| Crystal | Symmetry | Functional | Remark | Formation energy [eV/atom] |
|---|---|---|---|---|
| rock-salt yttrium monosulfide | Fm-3m | LDA | - | -2.3 |
| monoclinic Cd1 Mg3 S3 Se3 Zn2 | Cm | PET-OMAD-S (machine-learned potential) | - | -1.0 |
| orthorhombic Fe1 Mn2 Ni4 Pt1 | Cmmm | r2SCAN+rVV10 | - | -0.2 |
| rhombohedral C3 W4 | R-3m | HSE06 | doubtful: it includes the strain energy of another functional's geometry | 0.2 |